{"formula": "Al8Rh4Ti3", "sg": "Fm-3m", "xc": "DFT-r2SCAN", "D(EF) [per eV per atom]": 0.35}
{"formula": "AuBa8N2", "sg": "C2/m", "xc": "r2SCAN+rVV10", "elastic constant C11 [GPa]": 11.8, "elastic constant C12 [GPa]": 7.6, "elastic constant C13 [GPa]": 5.8, "elastic constant C22 [GPa]": 9.4, "elastic constant C23 [GPa]": 6.1, "elastic constant C33 [GPa]": 13.2}
{"formula": "Bi4InSe7", "sg": "P-3m1", "xc": "r2SCAN+rVV10", "incompressibility [GPa]": 33}
{"formula": "Cu6La4MnS10", "sg": "P-1", "xc": "DFT-HSE06", "calculated direct band gap [eV]": 2.64}